Computed values

a-HfO2 (6.7 OH/nm²), reaction HfCp2Me2 → Hf(C5H5)2Me* + Me* (HfCp2Me2 = bis(cyclopentadienyl)dimethylhafnium), 1.19 nm² cell
functional: r2SCAN+rVV10
remark: one patch of a glass that a learned potential made
dTS(Hf–O) of the bond formed in the reaction: 2.34 Å
dTS(C–Hf) of the bond formed in the reaction: 2.52 Å
Hf–C separation at the saddle point for the bond that breaks: 2.72 Å
lower bound on the saddle-point imaginary frequency: 341 cm-1